| Compound | Symmetry | Method | Remark | ΔE_mix vs. Fm-3m Ba2LaFeO6 and Fm-3m Sr2LaFeO6 [meV atom⁻¹] |
|---|---|---|---|---|
| BaSrLaFeO6 | F-43m | DFT-r2SCAN | not the ground state; doubtful: the cell and its end members may not have kept one structure | 2.553 |